{"formula": "dimerized Ge(100)-(2×1) slab with one Ge–OH and one Ge–H bond per dimer (all Ge–OH on the same side of the row)", "case": "those unreacted Ge-H bonds that were held in place (3 per cell) around the step O-H* + MoO2Cl2 → O-MoO2Cl* + HCl, 1.3 nm² cell", "xc": "finite-field PBEsol", "remark": "not checked against measurements; each bond is taken as a local mode", "total IR intensity of their stretching modes before the reaction step (electric field normal to the surface) [km/mol]": 56}
{"formula": "AlN(10-10) surface with each top-layer Al capped by one OH and each top-layer N by one H", "case": "those unreacted N-H bonds that were held in place (6 per cell) around the step O-H* + SiMe3(NMe2) → O-SiMe3* + HNMe2, 0.9 nm² cell", "xc": "finite-field PBEsol", "remark": "not checked against measurements; the product may have lower forms; each bond is taken as a local mode", "total IR int. of their str. modes (after step, out-of-plane E-field) [km/mol]": 117}